V$_2$O$_5$ in Cc, no. 9, neutral vacant O site ($\mathrm{Va_{O}}$) (site 5 of 5), 28-atom supercell by SCAN+rVV10 → total spin magnetic moment of the cell 2 μB, largest single-site spin moment (m$_{max}$) 0.891 μB
post-titanite CaGe$_2$O$_5$, B substituting for Ge (BGe) (5-fold site), 1 out of 8 by DFT-r2SCAN → total spin magnetic moment of the cell 1 μB, largest single-site spin moment (m$_{max}$) 0.449 μB
AlIn$_4$P$_3$Sb$_2$ in I-4m2, no. 119, (100) surface, film thickness 4.3 Å by DFT-HSE06 → ionization potential (IP) 5.09 eV
half-Heusler NiTiGe, (110) surface, film thickness 9.9 Å by r2SCAN+rVV10 → electron affinity (EA) 4.23 eV
Zn$_2$La$_{13}$ in P-1, no. 2, neutral vacant La site (VLa) (site 1 of 7), 30-atom supercell by HISS → average DOS within approximately ±0.4 eV of the Fermi level 1.046 states/eV per atom
Ga$_3$NP$_2$ in I-4m2, no. 119, (100) surface, film thickness 5.5 Å by PBEsol+D3 (remark: doubtful: it includes the strain energy of another functional's geometry) → specific surface energy 1.22 J m⁻²
GaAuAg$_2$F$_6$ in C2/m, no. 12, neutral interstitial O ($\mathrm{O_{i}}$), 30-atom supercell by CAM-B3LYP → computed largest E$_g$ near the Fermi energy 4.746 eV, computed HOMO-LUMO gap 4.746 eV, total spin magnetic moment of the cell 2 μB, largest single-site spin moment (m$_{max}$) 0.789 μB
VMoRu6 in Amm2 by DFT-r2SCAN → atomic volume 13.7 A^3/atom
SnLa$_3$O$_3$ in P-1, no. 2, S substituting for O (SO) (site 3 of 3), 1 out of 12 by optB88-vdW (remark: doubtful) → average DOS within approximately ±0.4 eV of the Fermi level 0.239 states/eV per atom
Ta$_2$Ge in I4/mcm, no. 140, (101) surface, film thickness 10.0 Å by DFT-PBEsol → specific surface energy 2.34 J m⁻²
H$_2$MnOCl$_2$ in Pnma, no. 62, (100) surface, film thickness 4.4 Å by PBEsol+U → magnetization M 0.83 μB per atom
Ag$_2$PdY$_3$ in P-3m1, no. 164, (11-20) surface, film thickness 5.0 Å by DFT-PBEsol → computed energy band gap 0.00 eV